With r2SCAN, we obtain for a bismuth dopant on a hafnium site in hafnon (HfSiO₄) (net charge -1 e) (remark: such values missed their lab check, which had only other elements; the frozen core may make Hf's shifts 10 to 20% too large) an initial-state Hf 4f core-level binding-energy shift relative to the perfect crystal, averaged over 4 atoms 3.6 Å from the defect center of -0.35 eV.

Calculations on a lanthanum dopant on a hafnium site complexed with a lanthanum dopant on a zirconium site in ordered Hf₀.₅Zr₀.₅O₂ (Pc) (ferroelectric orthorhombic phase with alternating (001) planes of Hf and Zr, q = 0) with r2SCAN (remark: such values missed their lab check, which had only other elements; the frozen core may make Hf's shifts 10 to 20% too large) yield an initial-state ΔBE(Hf 4f) vs. defect-free crystal (single atom at r = 3.1 Å from defect center) of -0.30 eV.

Calculations on a niobium dopant on a hafnium site complexed with a silicon dopant on a hafnium site in monoclinic HfO₂ (P2₁/c) (net charge +1 e) with r2SCAN (remark: such values missed their lab check, which had only other elements) yield an initial-state ΔBE(Hf 4f) vs. defect-free crystal (single atom at r = 2.9 Å from defect center) of 0.43 eV, an initial-state ΔBE(Hf 4f) vs. defect-free crystal (single atom at r = 4.5 Å from defect center) of 0.49 eV and an initial-state ΔBE(Hf 4f) vs. defect-free crystal (single atom at r = 4.6 Å from defect center) of 0.09 eV.